DFT results

Nb1 O4 Y1 (space group P2/c, monoclinic), uniaxially strained by +2.4% along [100] by DFT-PBEsol → min. optical phonon freq. at Γ (imag. as negative) 143.2 cm-1
Ga1 H1 K1 P1 (space group P3m1, trigonal) by PBEsol+D3(BJ)+SOC → average electron effective mass 0.15 m_0
Gd1 In2 N6 Sc3 (space group P3m1, trigonal) by SOGGA → E_form -1.24 eV/atom
Zr4PdAg (space group Cmmm) by AM05 → DOS within ~0.2 eV of E_F 0.554 states/eV per atom